| Crystal | Symmetry | Functional | Mixing energy relative to Mn2Al and Re2Al in the I4/mmm structure [meV/atom] |
|---|---|---|---|
| Al2Mn3Re | Amm2 | RPA@r2SCAN | 7.779 |
| Al2MnRe3 | Amm2 | RPA@r2SCAN | 24.63 |